## initially bare monoclinic HfO2(-111), then modified (added HF: 3.1 per nm²), recoil ejection of HfF from the surface, kick along the outward normal to the group HfF as a whole, which has 5 Hf-O bonds to the surface and whose Hf lies 2.23 Å below the highest atom, 1.31 nm² cell at 0 K, one trajectory after a recoil of 25.49 eV
r²SCAN molecular dynamics results
emission angle θ with respect to the surface normal as the HfFO2 comes clear: 38 degrees
E_trans,∥(HfFO2) on clearing the surface: 1.14 eV
E_kin (rot. + vib.) of the outgoing HfFO2 as it escapes the surface: 1.50 eV
slab kinetic energy as HfFO2 clears the surface: 3.78 eV
Δr_max of the slab atoms as the ejected HfFO2 comes clear: 2.25 Å